formula; symmetry; case; lab value; functional; shear modulus [GPa]; Young's modulus [GPa]
In5NaSe4S4; #216; -; -; r²SCAN+rVV10; 14; 38.8
YNb4N5; R-3m; -; -; r2SCAN meta-GGA; 198; 485
MAX-phase GaMo2C; -; -; -; r2SCAN meta-GGA; 101; 261
VClF2; #9; -; -; r²SCAN+U; 33; 78
W3Ta2N4; #194; -; -; r2SCAN meta-GGA; 185; 475
Ni2LiSi2; #139; -; -; r2SCAN meta-GGA; 37; 101
NiCo3B4; #25; -; -; r2SCAN meta-GGA; 152; 391
elpasolite-type AlNaRb2F6; -; -; -; r2SCAN meta-GGA; 29.9; 74.8
Be4K3As4; #187; -; -; r2SCAN meta-GGA; 17; 44
TiHF4; #12; -; -; r2SCAN meta-GGA; 23; 57
Au3CsSe2; #164; -; -; r²SCAN+rVV10; 8; 21
Sc2ClF5; #44; -; -; r²SCAN+rVV10; 25; 59
β-silver telluride; -; -; -; r²SCAN+rVV10; 13; 36
manganic sulfate; #1; -; -; r²SCAN+U; 29.2; 74
AlNi2Y2; #71; -; -; r2SCAN meta-GGA; 38; 100
Ga3ZnIr2Th3; #189; ISPIN = 1; -; r2SCAN meta-GGA; 47; 125
BiTlCs2Cl6; #225; -; -; r²SCAN+rVV10; 6; 17
Fe2ScOsO8; Cmmm; -; -; r²SCAN+U; 82.7; 216
calcite-type magnesium carbonate; -; -; shear modulus = 68 GPa (magnesite, single crystal, 298 K, isotropic average), Young's modulus = 169.7 GPa (magnesite); r2SCAN meta-GGA; 72; 179
NiCoUSi2; #129; -; -; r2SCAN meta-GGA; 89; 225
V2WB2P2; P63/mmc; -; -; r2SCAN meta-GGA; 182.9; 439
sodium orthoniobate; #31; -; -; r2SCAN meta-GGA; 16.3; 44
Nb4KO6; #123; -; -; DFT (PBE); 99; 252
Sc2IrPt2Ge2; Pbam; no spin; -; r2SCAN meta-GGA; 84; 217
ScHf2B2O; Cmmm; -; -; DFT (PBE); 137.2; 331
Re3SiAs6; #166; -; -; r²SCAN+rVV10; 127; 310
GaNb4Ti5; #123; -; -; DFT (PBE); 19; 54
CuZr2Hf2; #139; ISPIN = 1; -; DFT (PBE); 44; 115
CaHgSi; P63/mmc; -; -; r²SCAN+rVV10; 39; 96
D022 TaAl3; I4/mmm; -; -; r2SCAN meta-GGA; 115; 272
uranium(VI) oxide; #10; -; -; r2SCAN meta-GGA; 30; 74
GdNi5; P6/mmm; -; -; r2SCAN meta-GGA; 76; 198